Computed values

hexagonal ScP in P63/mmc
functional: SCAN
near-Fermi-level density of states (DOS, window half-width ≈ 0.2 eV): 0.112 states/eV per atom

Li5AgCu4 in Cmmm
functional: MS-B86bl
near-Fermi-level density of states (DOS, window half-width ≈ 0.2 eV): 0.315 states/eV per atom

tetragonal MnOsAl in P4/nmm, -2% uniaxial strain parallel to [100]
functional: HLE17
near-Fermi-level density of states (DOS, window half-width ≈ 0.2 eV): 0.971 states/eV per atom

monoclinic TiGeSi in C2/c
functional: HISS
near-Fermi-level density of states (DOS, window half-width ≈ 0.2 eV): 0.268 states/eV per atom

monoclinic Sc3SeS in P2/m, lattice parameters set to In3SeS values
functional: DFT (LDA)
near-Fermi-level density of states (DOS, window half-width ≈ 0.2 eV): 0.865 states/eV per atom

TiNbGa2As2 in P4mm
functional: DFT-r2SCAN
near-Fermi-level density of states (DOS, window half-width ≈ 0.2 eV): 0.458 states/eV per atom

orthorhombic PtAg2Cu in Cmmm, lattice parameters set to PtPd2Cu values
functional: DFT-HSE06
near-Fermi-level density of states (DOS, window half-width ≈ 0.2 eV): 0.259 states/eV per atom
mean magnitude of the group velocity on the Fermi surface: 9.753 10⁵ m/s

orthorhombic V2Rh3 in Immm, under 8 GPa
functional: DFT-PBEsol
near-Fermi-level density of states (DOS, window half-width ≈ 0.2 eV): 1.037 states/eV per atom

tetragonal RhPt3Zn4 in P4/mmm, shear strain of +1.5% between the [100] and [001] directions
functional: DFT-r2SCAN
near-Fermi-level density of states (DOS, window half-width ≈ 0.2 eV): 0.196 states/eV per atom
energy relative to the unstrained structure: 1.018 meV per atom
shear component of the stress tensor: 1.565 GPa

trigonal YScPd2Ga2 in P-3m1
functional: HSE03
near-Fermi-level density of states (DOS, window half-width ≈ 0.2 eV): 0.470 states/eV per atom

ZrPt3B in Pm-3m
functional: rSCAN
near-Fermi-level density of states (DOS, window half-width ≈ 0.2 eV): 0.828 states/eV per atom

Fe3Ga2Al in P4/mmm
functional: DFT-PBEsol
near-Fermi-level density of states (DOS, window half-width ≈ 0.2 eV): 1.089 states/eV per atom
electron spin polarization in an energy window around E_F: -71.91 %
Voigt–Reuss–Hill shear modulus: 97.93 GPa
Young's modulus (Voigt–Reuss–Hill average): 251.5 GPa
stiffness matrix element C11: 265.9 GPa
stiffness matrix element C12: 154.9 GPa

tetragonal LaFeGe3 in I4mm, -2.25% equibiaxial strain in (001)
functional: DFT-PBEsol
near-Fermi-level density of states (DOS, window half-width ≈ 0.2 eV): 0.466 states/eV per atom
energy relative to the unstrained structure: 12.25 meV per atom
average in-plane normal stress (+ tensile, − compressive): -4.989 GPa

tetragonal Nb2SiSb3 in P-4m2
functional: MS2
near-Fermi-level density of states (DOS, window half-width ≈ 0.2 eV): 0.334 states/eV per atom

hexagonal BP in P63/mmc
functional: DFT-HSE06
near-Fermi-level density of states (DOS, window half-width ≈ 0.2 eV): 0.198 states/eV per atom
mean magnitude of the group velocity on the Fermi surface: 12.68 10⁵ m/s

SrPbP in P4/nmm
functional: DFT (LDA)
near-Fermi-level density of states (DOS, window half-width ≈ 0.2 eV): 0.262 states/eV per atom

orthorhombic La3PAs2 in Immm
functional: DFT-PBEsol
near-Fermi-level density of states (DOS, window half-width ≈ 0.2 eV): 0.117 states/eV per atom
Voigt–Reuss–Hill shear modulus: 43.34 GPa
Young's modulus (Voigt–Reuss–Hill average): 108.6 GPa
Poisson's ratio from the Hill-averaged bulk and shear moduli: 0.253
longitudinal wave velocity of the polycrystalline aggregate: 4.701 km s⁻¹
S-wave velocity of the polycrystalline material: 2.704 km s⁻¹

cubic Ir3In in Pm-3m
functional: sX-LDA
near-Fermi-level density of states (DOS, window half-width ≈ 0.2 eV): 0.606 states/eV per atom

trigonal Al2Ge in P-3m1
functional: DFT (LDA)
near-Fermi-level density of states (DOS, window half-width ≈ 0.2 eV): 0.348 states/eV per atom
mean magnitude of the group velocity on the Fermi surface: 10.85 10⁵ m/s

tetragonal ordered Pd4Te0.5S0.5 in P-4
functional: DFT-PBEsol
near-Fermi-level density of states (DOS, window half-width ≈ 0.2 eV): 0.465 states/eV per atom

orthorhombic ScAgAlSn in Pmmm, lattice parameters set to ScAgGaSn values
functional: DFT-r2SCAN
near-Fermi-level density of states (DOS, window half-width ≈ 0.2 eV): 0.318 states/eV per atom
mean magnitude of the group velocity on the Fermi surface: 7.725 10⁵ m/s
polarization-averaged intraband plasma energy: 5.361 eV
ρ_0λ averaged over transport directions: 14.91 10⁻¹⁶ Ω m²

hexagonal Hf4AgSnN2 in P-6m2
functional: DFT-r2SCAN
near-Fermi-level density of states (DOS, window half-width ≈ 0.2 eV): 0.360 states/eV per atom

monoclinic AgAl3 in C2/c
functional: r2SCAN+SOC
near-Fermi-level density of states (DOS, window half-width ≈ 0.2 eV): 0.336 states/eV per atom

VFeSb in P63/mmc, +3% uniaxial strain along [1-100]
functional: DFT-HSE06
near-Fermi-level density of states (DOS, window half-width ≈ 0.2 eV): 0.336 states/eV per atom